- Mo3Ti5 in Pmm2, #25, neutral Mo on the Ti site (site 4 of 4), 32-atom cell, Mo-rich: PBEsol defect formation energy -0.25 eV
- Ga2CoTi6 in P-62m, #189, neutral interstitial H, 27-atom cell, from the pure elements: HSE06 (remark: doubtful: it includes the strain energy of another functional's geometry) defect formation energy -0.79 eV
- Mg6InAl in P4/mmm, neutral In vacancy, 32-atom cell, from the pure elements: r2SCAN (remark: doubtful) defect formation energy 1.33 eV
- molybdenum(VI) dichloride dioxide in Cc, #9, neutral native Mo interstitial, 30-atom cell, from the pure elements: mBEEF (remark: doubtful: it includes the strain energy of another functional's geometry) defect formation energy 0.61 eV
- Ga2In5AsSb6 in Cm, #8, neutral missing Ga atom (next to 4 Sb), 42-atom cell, from the pure elements: PBEsol defect formation energy 2.25 eV
- Sc2TeS in R3m, #160, neutral missing S atom, 28-atom cell, from the pure elements: mBEEF (remark: doubtful: it includes the strain energy of another functional's geometry) defect formation energy 4.66 eV
- GaInBAs3 in P1, #1, neutral missing In atom (site 2 of 2), 24-atom cell, from the pure elements: rev-vdW-DF2 (remark: doubtful: it includes the strain energy of another functional's geometry) defect formation energy 0.84 eV
- Hf3Ru4Al in R-3m, neutral Al-on-Hf antisite (14-fold site), 32-atom cell, from the pure elements: rMS-RPBEl (remark: doubtful: it includes the strain energy of another functional's geometry) defect formation energy 0.65 eV